Computed values

compound	space group	functional	result
NaMoSbO5	P21/c	HSE06	calculated VBM–CBM gap 4.4 eV
C7H9FO3	P212121	r2SCAN+rVV10	cell volume per atom 9 Å^3/atom
Sc4RuPd2In	R-3m	r2SCAN	In 5s PDOS per atom integrated over occupied states 1.3; centre of gravity of the occupied In 5s states with respect to the Fermi energy -5.94 eV; In 5p PDOS per atom integrated over occupied states 2.7; centre of gravity of the occupied In 5p states with respect to the Fermi energy -2.30 eV
KMnTiSe3	P-1	r2SCAN	calculated VBM–CBM gap 0.3 eV
Sr3PuTe4	P4/mmm	r2SCAN+rVV10	total magnetic moment per atom 0.0 μB/atom
CeY2N3	P-3m1	r2SCAN	interband ε2 averaged over 800–2500 nm 6.1
AgF	P63/mcm	r2SCAN	effective mass of conduction electrons within the a–b plane 0.75 m_0; electron effective mass along the c axis 1.2 m_0
NbMnGe	P-62m	r2SCAN	Nb 4d PDOS per atom integrated over occupied states 4.5; centre of gravity of the occupied Nb 4d states with respect to the Fermi energy -2.37 eV; Mn 3d PDOS per atom integrated over occupied states 5.7; centre of gravity of the occupied Mn 3d states with respect to the Fermi energy -2.67 eV; Ge 4s PDOS per atom integrated over occupied states 1.3; centre of gravity of the occupied Ge 4s states with respect to the Fermi energy -9.79 eV